Calculated properties

rhombohedral Cu3Al2 [R-3m, #166], (10-11)-oriented surface, 9.3-Å-thick slab
functional: r²SCAN
surface energy γ: 1.39 J/m2

tetragonal ScZrTe [P4/nmm, #129], (100)-oriented surface, 12.2-Å-thick slab
functional: r²SCAN
WF: 3.42 eV